r2SCAN+U+rVV10 run on Co3TeO8 (R-3m) finished: magnitude of ms(Co) with SOC = 0.18 Bohr magnetons, total ms (with SOC) = 1.00 μB per formula unit
r2SCAN+rVV10 run on NpO8PbTe2 (C2/m, No. 12) finished: magnitude of ms(Np) with SOC = 0.77 Bohr magnetons
r2SCAN+U run on FeO6SrTe (C2, No. 5) finished: magnitude of ms(Fe) with SOC = 3.40 Bohr magnetons, total ms (with SOC) = 4.00 μB per formula unit
r2SCAN+rVV10 run on Ag2NpI6 (R3) finished: magnitude of ms(Np) with SOC = 3.02 Bohr magnetons